Formula & System & Method & Remark & Result \\
\hline
(101) surface of α-cristobalite SiO$_{2}$ with 4.9 Q³ silanols/nm² & band of the Si-O stretch of OH bonded to Si (mixed with the bend of OH bonded to Si; motion of the slab's own bonds; the lower in wavenumber of 2 such; 3 modes per cell) at the reacting site before the step O-HfCl3* + glycol → O-HfCl2(OCH2CH2OH)* + HCl (earlier: HfCl4 binds at O-H and loses Cl as HCl), cell area 1.6 nm² & r2SCAN+rVV10 & - & mean length of the stretching bonds 1.629 Å; Cartesian force constant between the bond's two atoms (along the bond) 26.2 eV/Å²; share of the named motion in the band 52 % \\
(0001) face of beta-Si$_{3}$N$_{4}$ carrying 6.0 NH$_{2}$ sites and 6.0 NH sites per nm² & band of the Si-N stretch of NH2 bonded to Si (mixed with the motion of the slab's own bonds; 4 modes per cell) at the reacting site after the step Mo(CO)6 → Mo(CO)5* + CO, cell area 1.5 nm² & r2SCAN+rVV10 & the product may have lower forms & mean length of the stretching bonds 1.724 Å; Cartesian force constant between the bond's two atoms (along the bond) 20.6 eV/Å²; share of the named motion in the band 75 % \\
amorphous InGaZnO4 with 6.9 OH per nm² & band of the symmetric C-H stretch of CH3 bonded to C (2 modes per cell) at the reacting site before the step O-H* + O-SiH2(NEt2)* → (O)2SiH2* + HNEt2 (earlier: SiH2(NEt2)2 binds at O-H and loses NEt2 as HNEt2), 1.2 nm² cell & DFT (PBEsol) & one small patch, and a learned potential made the glass & mean length of the stretching bonds 1.103 Å \\
clean AlN(10$\bar{1}$0) slab & band of the C-H stretch of CH3 bonded to N (the 2nd highest in wavenumber of 6 such; 2 modes per cell) at the reacting site after the step Hf(NMe2)4 → Hf(NMe2)3* + NMe2*, cell area 0.9 nm² & r2SCAN+rVV10 & the product may have lower forms & mean length of the stretching bonds 1.087 Å; Cartesian force constant between the bond's two atoms (along the bond) 30.9 eV/Å² \\
bare m-HfO$_{2}$($\bar{1}$11) & band of the Si-O stretch of O bonded to two Hf and Si (mixed with the skeletal bend at Si bonded to three C and O; one mode per cell) at the reacting site after the step SiMe3Cl → SiMe3* + Cl*, cell area 1.3 nm² & r2SCAN+rVV10 & the product may have lower forms & mean length of the stretching bonds 1.672 Å; Cartesian force constant between the bond's two atoms (along the bond) 19.0 eV/Å²; share of the named motion in the band 56 % \\